At the rMS-RPBEl level, Cs2PbTe2 in Ibam (remark: doubtful: it includes the strain energy of another functional's geometry) shows an enthalpy of formation of -0.84 eV per atom.

According to DFT-r2SCAN, Re3Si in Fm-3m has an enthalpy of formation of 0.12 eV per atom. Measurements on Re3Si (phase not stated) find a formation enthalpy of -51.7 kJ/mol (298 K).